Calculated properties

r2SCANh run on Bi8Ga15IrO36 (space group P2) finished: theoretical band gap E_g = 2.29 eV
r2SCAN+U run on GdMo5O8 (space group P21/c) finished: largest site-resolved magnetic moment = 6.87 μ_B, net magnetization = 0.00 T, min(E_non-FM) − E_FM = -269 meV per magnetic atom
r2SCAN run on CuZnPS4 (space group I-4) finished: formation energy per atom = -0.52 eV atom⁻¹
r2SCAN run on Hf2TiC3 (space group P-3m1), (01-12) slab finished: surface energy = 1.80 J/m2
HSE06 run on Sn2TeBr2 (space group R-3m) finished: theoretical band gap E_g = 1.59 eV
r2SCAN run on AgCu2TaTe4 (space group P-42m), (001) surface (remark: may be polar) finished: surface energy = 0.45 J/m2
HSE06 run on Na3Li8CuAl12O24 (space group P-3m1) finished: mean atomic volume = 8.4 Å³ per atom
r2SCAN+rVV10 run on LiCaSb (space group Pnma) finished: theoretical band gap E_g = 0.94 eV